Simulation summary

Crystal  Space group  Case  Theory  Maximum dynamically screened moment of a d shell in the paramagnetic state [μ_B]  Maximum equal-time d-shell moment [μ_B]  Quasiparticle mass enhancement 1/Z
IrCo$_{4}$  I4/m  (110)-oriented surface, film 7.9 angstroms in thickness  PBEsol+DMFT  1.594  1.893  3.508
TiNi$_{4}$Al$_{5}$  P4/mmm  (110)-oriented surface, film 8.1 angstroms in thickness  PBEsol+DMFT  0.469  1.716  1.281